Simulation summary

zincblende MgTe / SG4 / frequency of the highest optical mode at Γ in the computed cell: 280.9 cm⁻¹
tetragonal CdMgAt₄ (I4₁/a) / r²SCAN+D3(BJ) / frequency of the highest optical mode at Γ in the computed cell: 272.0 cm⁻¹ / mixing energy relative to MgAt₂ and CdAt₂ in the P42/nmc structure: 0.413 meV atom⁻¹
Rh2O3(II)-type Ga₂O₃ / r2SCAN / frequency of the highest optical mode at Γ in the computed cell: 736.6 cm⁻¹
tetragonal TiZrCl₅F (I4mm) / r2SCAN (remark: not the ground state; doubtful: the result may have an error that comes from the set-up or the analysis) / frequency of the highest optical mode at Γ in the computed cell: 406.8 cm⁻¹
trigonal GaAgS₂ (P3m1) / PBEsol / frequency of the highest optical mode at Γ in the computed cell: 367.7 cm⁻¹
triclinic GaAsSe₃Te (P1) / PBEsol / frequency of the highest optical mode at Γ in the computed cell: 262.5 cm⁻¹
Li2H6SO3 (Amm2) / r²SCAN+D3(BJ) / frequency of the highest optical mode at Γ in the computed cell: 3664 cm⁻¹
monoclinic AlZn₂Y₃ (C2/m) / SevenNet-0 (machine-learned potential) / frequency of the highest optical mode at Γ in the computed cell: 214.1 cm⁻¹
Li2CdSnTeSe3 (Cm) / HISS / frequency of the highest optical mode at Γ in the computed cell: 344.4 cm⁻¹ / mixing energy relative to Li₂CdSnTe₄ and Li₂CdSnSe₄ in the I4̄2m structure: 6.806 meV atom⁻¹
trigonal WMoHfO₈ (P3m1) / HSE06+D3 / frequency of the highest optical mode at Γ in the computed cell: 1074 cm⁻¹
monoclinic Ni₂RuMo (C2/m) / SevenNet-l3i5 (machine-learned potential) / frequency of the highest optical mode at Γ in the computed cell: 253.0 cm⁻¹
orthorhombic Mg₅CaGe₂O₂ (Imm2) / MACE-MPA-0 (machine-learned potential) / frequency of the highest optical mode at Γ in the computed cell: 386.5 cm⁻¹
rhombohedral Zr₂FeLiO₆ (R3) / PBEsol / frequency of the highest optical mode at Γ in the computed cell: 679.8 cm⁻¹ / largest local spin magnetic moment μ_spin: 3.881 μ_B
CoGa (R-3m) / PBEsol / frequency of the highest optical mode at Γ in the computed cell: 258.5 cm⁻¹ / ν (Hill average): 0.333 / v_L (polycrystal): 5.703 km/s / aggregate shear-wave velocity V_S: 2.851 km/s / elastic Debye temperature θ_D: 422.5 K
cubic Ca₃SrF₈ (Pm3̄m) / PBEsol / frequency of the highest optical mode at Γ in the computed cell: 391.3 cm⁻¹ / mixing energy relative to CaF₂ and SrF₂ in the Fm3̄m structure: 11.70 meV atom⁻¹
SbSF (Pnma) / rVV10 / frequency of the highest optical mode at Γ in the computed cell: 328.7 cm⁻¹
Na2In2Se3Te (C2) / r2SCAN / frequency of the highest optical mode at Γ in the computed cell: 210.9 cm⁻¹
monoclinic ZnMg₃O₂S₂ (C2) / HSE06 / frequency of the highest optical mode at Γ in the computed cell: 512.5 cm⁻¹ / mixing energy relative to Zn₂OS and Mg₂OS in the I4̄2d structure: -2.795 meV atom⁻¹
hexagonal WMoS₄ (P6̄m2) / r²SCAN+D3(BJ) / frequency of the highest optical mode at Γ in the computed cell: 474.4 cm⁻¹
monoclinic V₅Zr (P2/m) / PET-OMat-S (machine-learned potential) / frequency of the highest optical mode at Γ in the computed cell: 270.2 cm⁻¹
In4P2NSb (Pmm2) / r2SCAN / frequency of the highest optical mode at Γ in the computed cell: 487.7 cm⁻¹ / mixing energy relative to In₄N₃Sb and In₄P₃Sb in the Pmm2 structure: 32.46 meV atom⁻¹
triclinic GaAlZn₂Ag₂Te₆ (P1) / HSE06 / frequency of the highest optical mode at Γ in the computed cell: 328.9 cm⁻¹ / mixing energy relative to AgZnGaTe₃ and AgZnAlTe₃ in the Cm structure: 0.180 meV atom⁻¹
tetragonal Pt₄SeS₃ (I4̄2m) / r2SCAN / frequency of the highest optical mode at Γ in the computed cell: 442.3 cm⁻¹ / mixing energy relative to PtS and PtSe in the P42/mmc structure: 16.22 meV atom⁻¹
tetragonal TaAsO₅ (P4/nmm) / r2SCAN / frequency of the highest optical mode at Γ in the computed cell: 1017 cm⁻¹
LiMgGaO3 (Imm2) / r2SCAN / frequency of the highest optical mode at Γ in the computed cell: 609.8 cm⁻¹
tetragonal Hg₃CdTe₄ (I4̄2m) / LDA / frequency of the highest optical mode at Γ in the computed cell: 158.1 cm⁻¹
tetragonal W₂ZnCaO₈ (I4̄) / HSE06 / frequency of the highest optical mode at Γ in the computed cell: 941.3 cm⁻¹
tetragonal BeZnSe₂ (I4̄2d) / r²SCAN+D3(BJ)-ATM / frequency of the highest optical mode at Γ in the computed cell: 521.8 cm⁻¹
tetragonal VLiNaKSe₄ (I4̄) / PET-MAD-S 1.6+D3(BJ) (machine-learned potential) / frequency of the highest optical mode at Γ in the computed cell: 374.1 cm⁻¹
monoclinic GaCsSe₂ (C2/c) / r2SCAN / frequency of the highest optical mode at Γ in the computed cell: 287.6 cm⁻¹
cubic Al₄PN₃ (P4̄3m) / r2SCAN / frequency of the highest optical mode at Γ in the computed cell: 584.2 cm⁻¹ / mixing energy relative to AlP and AlN in the F4̄3m structure: 297.6 meV atom⁻¹
tetragonal VY₂AsO₈ (I4̄m2) / r2SCAN / frequency of the highest optical mode at Γ in the computed cell: 913.5 cm⁻¹ / mixing energy relative to YVO₄ and YAsO₄ in the I41/amd structure: -0.228 meV atom⁻¹